the transition state of the gas-phase abstraction Pt(acac)2 + Cl → Pt(CH3C(O)CHC(CH2)O)(acac) + HCl, doublet path; acac: acetylacetonate by ωB97X-D3(BJ) -> C···H separation in the bond undergoing cleavage 1.32 Å, Mayer bond index of the breaking C···H bond 0.49, length of the forming Cl–H bond 1.51 Å, Mayer bond order (MBO) of the Cl–H bond being formed 0.54
the transition state of the gas-phase abstraction Sc(N(CH3)2)3 + OH → Sc(CH3NCH2)(N(CH3)2)2 + H2O, doublet path by ωB97X-D3(BJ) -> C···H separation in the bond undergoing cleavage 1.42 Å, Mayer bond index of the breaking C···H bond 0.52, length of the forming O–H bond 1.23 Å, Mayer bond order (MBO) of the O–H bond being formed 0.43
gas-phase abstraction from B(CH3)3 by atomic bromine to form B(CH2)(CH3)2 and HBr by ωB97X-D3(BJ) -> internuclear separation of the reacting C–H bond in the first reactant 1.11 Å, Mayer bond order of the reacting C-H bond in the first reactant 0.91, partial charge on the reacting carbon atom of the first reactant (Hirshfeld) -0.22 e
transition state of the gas-phase abstraction Ni(Me-amd)2 + H → Ni(CH3NC(CH3)NCH2)(Me-amd) + H2, doublet path; Me-amd: N,N'-dimethylacetamidinate by ωB97X-D3(BJ) (remark: spin-contaminated) -> C···H separation in the bond undergoing cleavage 1.64 Å, Mayer bond index of the breaking C···H bond 0.29, interatomic distance of the nascent H-H bond 0.94 Å, MBO(H–H) for the bond being formed 0.53